Compound; Space group; Case; Theory; Theoretical band-gap energy [eV]
Hf2Ti2P; #164; -; HSEsol; 0.0
Ca2SF2; #139; -; r²SCAN; 3.7
BaCuGe3; #107; -; HSE; 0.0
wurtzite BSb; -; -; r²SCAN+D3(BJ); 1.0
MgAl2Se4; #166; -; HSE06+D3(BJ); 2.0
Na2SnTeO6; #146; -2% uniaxial strain along [0001]; HSE; 4.4
In7P2As2Sb3; #119; -; LC-ωPBE+SOC; 4.3
BaCaZn2Pb2; P-3m1; -; LAK; 0.0